First-principles data

According to GGA-PBE, Nb2CoAl (F-43m) has a net spin moment of 0.5 μB per atom.

At the GGA-PBEsol level, Fe2CoNi (Pmm2) (strained +3.6% in shear between [001] and [010]) shows a net spin moment of 1.7 μB per atom.